With ωB97M-V//ωB97X-D3(BJ), we obtain for bond cleavage in isolated AlH2(SH)⁻ giving AlH2⁻ + SH (remark: not checked against measurements) an E_diss at 0 K of 3.39 eV.
With RPBE, we obtain for intergranular diffusion of Co along the Σ9 (221)[1-10] symmetric tilt boundary in fcc Cu (remark: the same calculation in r2SCAN missed its lab check) a Q = E_f + E_m along [1-10] (E_f = 0 if no defect must form) of 0.94 eV, a Q = E_f + E_m along [11-4] (E_f = 0 if no defect must form) of 0.94 eV, a minimum activation energy over directions, referenced to bulk diffusion of -0.91 eV and an activation energy in the easiest direction minus the bulk value, plus the segregation energy of -0.92 eV.
With RPBE//r²SCAN+rVV10, we obtain for a neutral Sc atom on Ga's site in clean (2×2)-reconstructed GaN(0001) with gallium adatoms (1.05 nm² cell) (remark: r2SCAN+rVV10 missed its lab check) a segregation energy from the fifth atomic layer to an adatom's place (negative if favourable) of 2.55 eV, a segregation energy from the fifth atomic layer to the top atomic layer (a site that bears an adatom) (negative if favourable) of 0.25 eV, a segregation energy from the fifth atomic layer to the top atomic layer (a threefold site) (negative if favourable) of -0.67 eV and a segregation energy from the fifth to the third atomic layer (negative if favorable) of -0.07 eV.
With r²SCAN+rVV10, we obtain for wurtzite AlN co-doped with Mg (8.33% of cation sites) and Hf (8.33% of cation sites) ((0001) film at 0% biaxial strain, one quasi-random Al40Mg4Hf4N48 cell) a mean Al charge state from Bader partitioning, positive for electron loss of 2.50 e, a mean Mg charge state from Bader partitioning, positive for electron loss of 1.69 e, a mean Hf charge state from Bader partitioning, positive for electron loss of 2.33 e and a mean N charge state from Bader partitioning, positive for electron loss of -2.42 e.
Calculations on tetragonal P42/nmc ZrO2 with Ge substituting 6.25% of the cations (clamped to the polar phase's (001) plane at +3% biaxial strain, in its own lowest orientation, one quasi-random Zr30Ge2O64 cell) with r²SCAN+rVV10 (remark: the tetragonal cell is distorted, and is tetragonal only on average) yield a volume per cation of 35.51 Å^3 and an in-plane film stress, averaged over the two in-plane directions (tensile > 0) of 4.1 GPa.
With optB88-vdW on rev-vdW-DF2 geometries, we obtain for an ordered monolayer of the thiol C10H5F17S (R-SH → RS* + ½ H2, R = 1H,1H,2H,2H-perfluorodecyl) on bare Ru(0001) (3.17 molecules per nm², 2 per cell) (remark: not checked against measurements; noisy by about 0.05 eV) a substrate work function before coating of 5.32 eV.
With HSE06 ΔSCF on r²SCAN geometries, we obtain for a Ga atom (with a share of the trapped electrons; neighbours O at 1.87, 1.89 and 2.08 Å; nearest metal Ga at 2.52 Å; 1.71 Å from the defect) at an O vacancy (charge 0; the missing O was bonded to 3 Ga; nearest metals Ga at 1.6 Å, Ga at 1.7 Å, Ga at 2.4 Å, Ga at 2.8 Å and Ga at 3.2 Å) in amorphous In-Ga-Zn-O (In:Ga:Zn = 1:4:1) (remark: not checked against measurements; a learned potential made the glass) an E_B(Ga 2p) − ⟨E_B(Ga 2p, defect-free film)⟩ of -0.19 eV.
With r²SCAN+rVV10, we obtain for the reaction B-O + H2O → B-OH + H-O of one molecule with one B-O bond in borosilicate glass with an atomic ratio B:Si = 4:15 (modeled as Si30B8O72) (at one 1.37 Å bond picked as typical, with the attacked B bonded to 3 O, and the leaving O to 1 B and 1 Si at an angle of 130° to the bond) (remark: this method missed its lab check on reaction energies; the glass is a bond-switching model) an overall reaction energy from the free gas molecule and guest-free glass to the product (negative if downhill) of -0.37 eV.
With r²SCAN+rVV10, we obtain for the reaction O-H* + HfCp(NMe2)3 → O-Hf(C5H5)(NMe2)2* + HNMe2 (HfCp(NMe2)3 = (cyclopentadienyl)tris(dimethylamido)hafnium) at a full inhibitor layer of butanoic acid (bound by nPrCOOH + OH* → C4H7O2* + H2O; 5.0 per nm²), less one molecule per cell, on a-HfO2 with a surface OH coverage of 6.7 per nm² (1.19 nm² cell) (remark: a surface atom is drawn up, over an unknown barrier; an unconfirmed saddle; one patch of a glass that a learned potential made) a H–N distance between the reacting atoms in the transition state of 1.34 Å, a Hf–O distance between the reacting atoms in the transition state of 2.24 Å, an O–H distance between the reacting atoms in the transition state of 1.21 Å and a Hf–N distance between the reacting atoms in the transition state of 2.27 Å.
Calculations on polar orthorhombic ZrO2 (space group Pca2_1) with 12.5% of the cations replaced by V and 6.25% of the anions replaced by N (stress-free, one quasi-random Zr28V4O60N4 cell) with LDA (remark: not checked against measurements; a more distorted form of the stress-free polar phase is lower) yield an arithmetic mean of the Voigt and Reuss bulk moduli of 163 GPa and a shear modulus (Voigt–Reuss–Hill average) of 72 GPa.
With ωB97M-V/SMD//B3LYP-D4, we obtain for the fifth intermediate in the aqueous cleavage of the Si-N bond of Si(NH2)2F-NHSiH3 (a cluster model of silicon nitride) by H2SO4 (3 further explicit waters, etchant at 1 mol/L, its parts already together, associative path; at this point: adduct) a bond order (Wiberg) of the Si–N linkage to the departing fragment of 0.69, an IAO charge on the central Si atom of 1.80 e and an IAO charge on the leaving N of -1.20 e.
With PBEsol + Boltzmann transport, we obtain for bcc Mo(100) roughened by 0.5 monolayer of its own atoms on random lattice sites and then under a thin melt-quenched MoO3 layer (layer of 43 atoms per nm², mean of 2 samples, 159 Å² surface cell) (remark: the same calculation in r2SCAN missed its lab check; a learned potential made the layer; the bare face reconstructs in this cell; a lower electronic state was found but not used) a fraction of drift momentum lost in surface scattering, 1 - p (0 if specular) of 0.712 and a dρ/d(1/t) per surface in the thick-film limit of 8.72 μΩ cm nm.
Calculations on an O atom (bonded to 3 In and 1 Ga at 1.88 to 2.26 Å) in amorphous In-Ga oxide (In:Ga = 2:1) (defect-free, quenched sample 2) with LAK on r²SCAN geometries (remark: such values missed their lab check; a learned potential made the glass) yield a ¹⁷O quadrupolar coupling constant C_Q of -1.85 MHz.
Calculations on C4H6NO4⁻(aq) (singlet, protonated at amine N; ligand, in any protonation state: L-aspartate) with ωB97M-V/SMD//B3LYP-D4 with 12 explicit outer waters yield an average total charge on the outer waters (IAO analysis) of -0.39 e.
Calculations on the fourth transition state in the aqueous cleavage of the Si-Si bond of SiH(NH2)2-SiH3 (a cluster model of silicon-rich nitride) by HF2⁻ (3 further explicit waters, etchant at 1 mol/L, associative path; at this point: H transfer) with ωB97M-V/SMD//B3LYP-D4 yield an IAO charge on the central Si atom of 1.67 e and an IAO charge on the leaving Si of 0.06 e.
With rev-vdW-DF2, we obtain for the elementary step BC* → C* + B* over Mo(321) (remark: not checked against measurements) a reaction energy with each species adsorbed separately of 0.53 eV.
Calculations on Fe on the Si site in β-Si3N4 [P63/m] (charge -2, spin 2, about Cs symmetry, nucleus: Si with 4 N at 1.66 to 1.76 Å, 3.14 Å from the atom with the most spin, mean of 2 alike) with r²SCAN on HSE06 geometries (remark: the isotropic part lacks core polarization) yield a ²⁹Si a_iso of -4.12 MHz and an anisotropic part b of the silicon-29 hyperfine interaction (where A∥ = a + 2b) of -0.47 MHz.
Calculations on a C atom (bonded to H, 2 C and Ir; C-C 1.44 to 1.52 Å, C-Ir 2.13 Å; one of 2 alike) of gaseous (1,3-cyclohexadiene)(methylcyclopentadienyl)iridium (Ir(MeCp)(chd)) (isolated molecule) with r²SCAN on r²SCAN+rVV10 geometries yield a Bader charge on C in the ground state of -0.08 e and a Bader charge on core-ionised C, counting the hole's positive charge of -1.06 e.
With ωB97M-V/SMD//B3LYP-D4, we obtain for the second transition state in the aqueous cleavage of the Si-H bond of Si(GeH3)(SiH3)(OH)-H (a cluster model of SiGe) by HF2⁻ (3 further explicit waters, etchant at 1 mol/L, associative path; at this point: Si-H breaks and H transfer) a bond order (Wiberg) of the Si–H linkage to the departing fragment of 0.39, an IAO charge on the central Si atom of 1.02 e and an IAO charge on the leaving H of -0.32 e.
Calculations on gaseous Ge(NH2)2 with PBE0-D3(BJ) yield a r(Ge-N) between the central atom and the ligand of 1.824 Å, an intrinsic atomic orbital charge on the central Ge of 0.62 e and a QTAIM charge on the central Ge of 1.12 e.
Calculations on the transition state of the gas-phase ligand exchange Ta(CH3)3Cl2 + SiH2Cl2 → Ta(CH3)2Cl3 + SiH2ClCH3 (singlet path) with ωB97X-D3(BJ) yield an absolute value of the imaginary frequency of 215 cm-1 and a Hirshfeld partial charge summed over the first reactant's atoms of 0.05 e.
With transition-state theory on HSE06-D3(BJ)//r²SCAN+rVV10, we obtain for the etch step (*Ge)2GeF2 + HF(g) → (*Ge)GeF3 + *GeH (HF breaking the Ge-Ge back bond; once the site has reacted with 1 HF) on Ge(100)-(2×1), with one H on each dimer atom (1.28 nm² cell) (remark: r2SCAN+rVV10 missed its lab check on barriers) a log10 reaction rate (s⁻¹ per free site, from gas, 1 Torr, 25 °C) of -22.7, a log10 reaction rate (s⁻¹ per free site, from gas, 1 Torr, 250 °C) of -11.6, a log10 reaction rate (s⁻¹ per free site, from gas, 1 Torr, 600 °C) of -5.5, a common logarithm of the rate coefficient in s⁻¹ for crossing the barrier from the adsorbed state at 25 °C of -19.3, a common logarithm of the rate coefficient in s⁻¹ for crossing the barrier from the adsorbed state at 250 °C of -5.6 and a common logarithm of the rate coefficient in s⁻¹ for crossing the barrier from the adsorbed state at 600 °C of 1.8.
With optB88-vdW//rev-vdW-DF2, we obtain for the reaction Ir(CH2CHCH2)(CO)3(g) → Ir(s) + 13/4 C(s) + 3/2 CO2(g) + 5/4 CH4(g) (remark: this method missed its lab check, putting depositions too far uphill) an electronic energy change of the reaction, ΔE of -3.45 eV, a reaction Gibbs energy at 200 °C with all gaseous species at partial pressures of 1 bar of -4.14 eV, a reaction Gibbs energy at 300 °C with all gaseous species at partial pressures of 1 bar of -4.28 eV and a reaction Gibbs energy at 400 °C with all gaseous species at partial pressures of 1 bar of -4.41 eV.
Calculations on one Fe atom on a free-standing trigonal-prismatic (1H) NbS2 monolayer missing one S atom from its upper face (where it lands from below) with rev-vdW-DF2 yield a Bader charge on the Fe atom of 0.56 e, a Hirshfeld-partitioned spin magnetization on Fe of 2.32 Bohr magnetons, a M_tot of 2.64 Bohr magnetons, a closest Fe–S distance of 2.15 Å and a closest Fe–Nb distance of 2.73 Å.
With LDA, we obtain for anatase TiO2 co-doped with 2 La on Ti and 2 F on O sites per 8 formula units (lowest arrangement found, stress-free, space group P-1, the ideal anatase cell's axes a ≤ b, single domain at 0 K and fixed strain) (remark: the same calculation in r2SCAN+rVV10 missed its lab check; the anatase cell is partly reconstructed) a dielectric constant along b between fields of ±1 MV/cm of 54.5, an induced polarization ΔP along b at E = 1 MV/cm of 4.74 μC cm⁻² and an energy storage density at 1 MV/cm along b of 2.33 J/cm³.
With r²SCAN+rVV10, we obtain for SiH3(NiPr2) adsorbed on fluorinated α-Al2O3(0001), with 15.3 bridging F per nm² (coverage 0.73 per nm², intact) a net QTAIM charge of the adsorbate of 0.03 e and a vacuum level shift ΔE_vac due to adsorption of 0.33 eV.
With r²SCAN-D4//ωB97X-D3(BJ), we obtain for the gas-phase dissociative ionization e⁻ + SnMe3I → SnMe2I⁺ + CH3 + 2 e⁻ (remark: not checked against measurements) a thermodynamic threshold energy at 0 K of 9.46 eV.
Calculations on substitutional Sn on the Ga site plus added F near the a-SiO2/a-InGaZnO4 heterointerface (interface model 2) (6.3 Å into the amorphous InGaZnO4 from interface 1) with HISS (remark: one site in one model; includes a wider rearrangement of the stack; not checked against measurements) yield an E_reaction (passivation, F2 reservoir) at E_F = E_midgap of amorphous InGaZnO4, negative for exothermic of -2.33 eV and a passivation reaction energy with HF as source and 1/2 H2 as by-product, E_F at mid-gap of amorphous InGaZnO4 (negative if exothermic) of 0.71 eV.
Calculations on an In atom (bonded to 5 O; 2.52 Å from the defect) at an O vacancy holding one H (charge +1; as H on metal; the missing O was bonded to 2 In and 2 Ga; nearest metals Ga at 1.8 Å, Ga at 2.1 Å, In at 2.5 Å, In at 2.5 Å and Zn at 3.2 Å) in amorphous In-Ga-Zn oxide (In:Ga:Zn = 4:2:3) with LAK on r²SCAN geometries (remark: such values missed their lab check, which had only other elements; a learned potential made the glass) yield a ¹¹⁵In C_Q of -97 MHz.
With PBEsol on HSE06 geometries, we obtain for an In vacancy adjacent to W on the In site in InGaZnO4 [P2/m] (Ga and Zn ordered in rows, charge +1, spin 1/2, on the In site with 6 O at a mean 2.19 Å and the In site with 6 O at a mean 2.19 Å, about C1 symmetry, nucleus: Zn with 5 O at 1.97 to 2.20 Å, 2.02 Å from the atom with the most spin) (remark: the isotropic part lacks core polarization) an isotropic hyperfine coupling constant of ⁶⁷Zn of -24.7 MHz and a Zn-67 anisotropic HFCC A_dip (A∥ = A_iso + 2A_dip) of 6.19 MHz.
With RPBE//r²SCAN+rVV10, we obtain for the etch step (*Ge)(*Si)(*SiH)SiF + HF(g) + H2O(g) → (*Si)(*SiH)SiF2 + *GeH + H2O(g) (HF breaking the Si-Ge back bond, with H2O as the proton's relay; Ge in place of one of the site's Si neighbours) on Si(100)-(2×1):H with one H on each dimer atom (1.18 nm² cell) (remark: not checked against measurements) a pre-reaction coadsorption energy of both molecules, negative when bound of -0.06 eV, an E_rxn, isolated reactants to isolated products of -0.19 eV, an energy of the adsorbed products relative to the separated reactants, before desorption of -0.09 eV and a desorption energy of the product molecule of -0.10 eV.
With PBE0-D3(BJ), we obtain for the gas-phase reaction TaF5(CO) → TaF5 + CO (remark: not checked against measurements) a bond strength as the dissociation enthalpy at T = 298 K of 35.3 kJ/mol and a reaction entropy at 298 K and 1 bar of 138 J/(mol K).